reaction Mo(C6H6)2* → Mo(cyclo[CCHCHCHCHCH])(C6H6)* + H* on Mo(321) precovered with 6.6 CO per nm², 1.67 nm² of surface per periodic cell by RPBE//rev-vdW-DF2 (remark: a bond is so stretched that an adsorbate may be little more than its pieces; the reactant is unbound in this method, so this means little) -> Ea from the adsorbed reactant 0.76 eV
PFO* dissociation to PF* + O* at the (100) surface of rhodium by r2SCAN+rVV10//rev-vdW-DF2 (remark: the same calculation in rev-vdW-DF2 missed its lab check) -> Ea from the adsorbed reactant 1.22 eV
elementary step CH3OH* ⟶ CH2OH* + H* on a Ru(0001) surface precovered with 1,5-cyclooctadiene at 1.3 nm⁻², 1.59 nm² cell, cod: 1,5-cyclooctadiene by optB88-vdW//rev-vdW-DF2 (remark: the same calculation in rev-vdW-DF2 missed its lab check on clean surfaces' barriers) -> Ea from the adsorbed reactant 0.94 eV, reverse activation energy relative to the separately adsorbed products 0.99 eV
reaction Ir(MeCp)(cod)* → Ir(MeCp)* + cod* on Ir(111) precovered with 1.2 (MeCp) per nm², 1.61 nm² cell, cod: 1,5-cyclooctadiene by rev-vdW-DF2 (remark: this method missed its lab check on clean surfaces' barriers; a lower path, on which other bonds change too, may exist; DFT didn't follow the whole path) -> Ea from the adsorbed reactant 2.10 eV, energy of the activated complex relative to the reactant in the gas phase 0.96 eV